a (10$\bar{1}$2)-oriented RuIr$_2$Si$_2$ surface in P$\bar{3}$m1 was studied in the study of adsorption in HSE06 (starting from r²SCAN's structures), where its HSE06 adsorption energy of H equals -0.746 eV. The (114) surface of RuZn3 in I4/mmm (slab: large) was studied in RPBE, where its H$_2$O adsorption energy (RPBE) equals -0.10 eV, its NH$_3$ adsorption energy (RPBE) equals -0.51 eV and its H$_2$O adsorption energy minus NH$_3$ adsorption energy using the RPBE functional equals 0.417 eV. a (100)-oriented CeCoAl surface in C2/m (ISPIN = 1) was studied in r2SCAN meta-GGA, where its electron work function equals 3.74 eV. Within r2SCAN meta-GGA, Zn4BeS5 in I-4m2 is found to have a formation energy from the elements of -1.01 eV per atom. Within r²SCAN, of the electrons alone, at long wavelengths, BiTa3O9 in P21/m is found to have a n of 2.347 and an optical anisotropy Δn of 0.149. ErBi3O6 in R-3 was studied in HSE06 hybrid DFT, where its volume equals 17.3 Å^3/atom. a (001)-oriented CsAsSe$_3$ surface in P2$_1$ was studied in r²SCAN+rVV10, where its IP equals 5.42 eV. Within HSE06 hybrid DFT, Bi$_2$GeS$_4$ in R$\bar{3}$m is found to have a computed min. direct gap of 1.10 eV.